{"formula": "monoclinic hafnia", "sg": "P21/c", "case": "ruthenium at an interstitial site, spin magnetic moments of 0 and 1 μB in charge states 0 and -1, respectively, metastable in charge state -1", "xc": "DFT-r2SCAN", "remark": "one charge is never the lowest (negative U); such energies were too low in their lab check", "vertical photoionisation energy for electron release from charge state -1 [eV]": 0.52}